Formula & Symmetry & Case & Functional & Remark & Result \\
\hline
diamond-cubic Ge & Fd-3m & interstitial K & DFT-HSE06 & - & distance from the K atom to its nearest neighbour, Ge (charge +1) 2.66 Å \\
EtOH adsorbed on bare monoclinic WO3(001) & - & 0.92 intact molecules per nm² & r2SCAN+rVV10 & - & shortest bond from adsorbate O to surface W 2.25 Å; shortest hydrogen bond (O-H···O, from the adsorbate's H to the acceptor) 1.90 Å; largest change in C-O bond length on adsorption 0.028 Å; largest change in O-H bond length on adsorption 0.014 Å; largest change in C-H bond length on adsorption -0.010 Å \\
AbA CaC AcA-stacked WS$_{2}$/MoS$_{2}$/WS$_{2}$ heterotrilayer (bottom layer first) & - & stacking listed bottom to top, anions in uppercase, layers strained to a common in-plane lattice constant & DFT (LDA) & not checked against measurements; the LDA lacks long-range dispersion & interlayer binding energy (per interface) 12.63 meV/Å² \\
Mo(NtBu)2(NMe2)2 adsorbed on Si(100)-(2×1), with one Cl on each dimer atom & - & 0.42 intact molecules per nm² & rev-vdW-DF2//r2SCAN+rVV10 & not checked against measurements; the gap nearly closes, so it's sensitive to the cell and method & adsorption energy (negative if bound) -0.53 eV \\
Mo & Im-3m & free-standing 0.63 nm thick (100) film, 4 atomic layers, with 10.1 N atoms/nm² adsorbed in an ordered layer on the top face & DFT-r2SCAN & magnetic here, unlike the bulk, perhaps spuriously & relaxed interlayer spacing (layers 1 and 2 from the top) 1.758 Å; relaxed interlayer spacing (layers 2 and 3 from the top) 1.594 Å; relaxed interlayer spacing (layers 3 and 4 from the top) 1.427 Å \\
reaction Co(tmeda)Cl2* → Co(CH3N(CH2)CH2CH2N(CH3)CH3)Cl2* + H* on Si-terminated CoSi2(111) & - & tmeda: tetramethylethylenediamine & optB88-vdW//rev-vdW-DF2 & this method puts whole depositions too far uphill & reaction energy (each species adsorbed separately) -0.14 eV \\
NiSi (nickel monosilicide) & Pnma & phosphorus diffusing interstitially, at rest P takes a site of Ni and pushes that atom out, at the highest saddle for diffusion in three dimensions, P next to 4 Si and 5 Ni, host Si displaced off the lattice sites & DFT-r2SCAN & - & vibrational energy ħω of P in the fixed host (lower of two modes across the path) 44 meV; vibrational energy ħω of P in the fixed host (higher of two modes across the path) 49 meV \\
O$_{2}$ adsorbate on the (010) face of fluorinated β-Ga$_{2}$O$_{3}$, 2.9 terminal F/nm² and 8.7 bridging F/nm² & - & 0.73 intact molecules per nm² & ωB97M-V//r2SCAN+rVV10 & not checked against measurements; the surface is metastable, as it has a lower form & adsorption energy (negative if bound) -0.27 eV \\
the reaction CH3N(C)CH2CH(CH3)O* + O* → CH3N(C)CH2CH(CH2)O* + OH* on Ni(111) & - & - & RPBE//rev-vdW-DF2 & - & activation barrier from the separately adsorbed reactants 2.14 eV \\
gas-phase dissociation Rh(NH2)(chd) → Rh(NH2) + chd & - & chd: 1,3-cyclohexadiene & r2SCAN-D4//ωB97X-D3(BJ) & not checked against measurements & bond dissociation energy at 0 K 3.27 eV \\
diffusion of O within the plane of the Σ3 (112)/[1$\bar{1}$0] symmetric tilt GB of FCC Al & - & - & RPBE & the same calculation in r2SCAN missed its lab check & activation energy including any defect formation (along [1-10]) 0.38 eV; activation energy including any defect formation (along [11-1]) 0.90 eV; activation energy in the easiest direction minus the bulk's -0.63 eV; activation energy in the easiest direction minus the bulk's, plus the segregation energy -0.74 eV \\
am-HfO$_{2}$ with a surface OH concentration of 6.7 per nm² & - & C atom (bonded to 3 H and C) of intact adsorbed BuSH, adsorbed at an areal density of 0.84/nm² & PBEsol ΔSCF on r2SCAN+rVV10 geometries & not checked against measurements; one small patch, and a learned potential made the glass & core-level C 1s binding-energy shift (relative to C bonded to 3 H and C in gaseous BuSH) -1.05 eV \\
gaseous Hf(EtCp)(NMe2)2 & - & name: bis(dimethylamido)(ethylcyclopentadienyl)hafnium & ωB97M-V//ωB97X-D3(BJ) & not checked against measurements; more diffuse functions might bind the anion more & adiabatic electron affinity 0.02 eV; anion vertical detachment energy 0.11 eV \\
CHNH$_{2}$* → NH$_{2}$* + CH* step on the Si-terminated ZrSi$_{2}$(021) slab (bulk axes ordered c < a < b) & - & - & rev-vdW-DF2 & not checked against measurements & reaction energy (each species adsorbed separately) -1.45 eV \\
gaseous TiCl3(NEt2) & - & name: trichloro(diethylamido)titanium & ωB97X-D3(BJ) & - & largest Cl-Ti-N angle 108 degrees \\
the reaction 2 NiAl(s) + AlH(CH3)2(g) → Ni2Al3(s) + 1/4 C(s) + 7/4 CH4(g) & - & - & r2SCAN+rVV10//rev-vdW-DF2 & this method missed its lab check, putting depositions too far uphill & electronic reaction energy -2.14 eV; reaction free energy with each gas at 1 bar (200 °C) -2.07 eV; reaction free energy with each gas at 1 bar (300 °C) -2.08 eV; reaction free energy with each gas at 1 bar (400 °C) -2.09 eV \\